Computed values

Crystal  System  Theory  Remark  Result
clean Ir(111)  ordered monolayer of the thiol C6H5F9S (R-SH → RS* + ½ H2, R = 1H,1H,2H,2H-perfluorohexyl), 2-molecule cell, 3.14 molecules/nm²  optB88-vdW on rev-vdW-DF2 geometries  this kind of calculation missed its lab check; such changes were mostly too negative; noisy by about 0.05 eV  Φ_coated − Φ_uncoated -0.50 eV
bare (10-10)-oriented AlN surface  ordered monolayer of the thiol C2H6S (R-SH → RS* + H*, R = ethyl, H* on a surface anion), 1-molecule cell, 3.24 molecules/nm²  rev-vdW-DF2  this kind of calculation missed its lab check; such changes were mostly too negative  work function change upon coating (vacuum level shift, no band bending) -0.89 eV
bare tetragonal SrTiO3(001), TiO2-ended  ordered monolayer of the phosphonic acid C18H39O3P (R-PO(OH)2 → RPO3H* + H*, R = octadecyl, H* on a surface anion), 2-molecule cell, 2.2 molecules/nm²  rev-vdW-DF2  this kind of calculation missed its lab check; such changes were mostly too negative  work function change upon coating (vacuum level shift, no band bending) -0.63 eV
clean Au(111)  ordered monolayer of the phosphonic acid C11H26NO3P (R-PO(OH)2 → RPO3H* + ½ H2, R = 11-aminoundecyl), 2-molecule cell, 3.92 molecules/nm²  BEEF-vdW on rev-vdW-DF2 geometries  this kind of calculation missed its lab check; such changes were mostly too negative; without the herringbone reconstruction  Φ_coated − Φ_uncoated -1.51 eV
bare (110)-oriented NiAl surface  ordered monolayer of the carboxylic acid C3H6O2 (R-COOH → RCOO* + ½ H2, R = ethyl), 2-molecule cell, 3.46 molecules/nm²  r²SCAN+rVV10 on rev-vdW-DF2 geometries  this kind of calculation missed its lab check; such changes were mostly too negative  Φ_coated − Φ_uncoated -1.85 eV